Within LDA, the (110) surface plane of Al2SiTe [I-42d] (14.7 Å film) is found to have a calculated min. direct gap of 0.735 eV.
Within HISS+SOC, SrCu2Se2 [P-3m1] is found to have a calculated min. direct gap of 2.080 eV.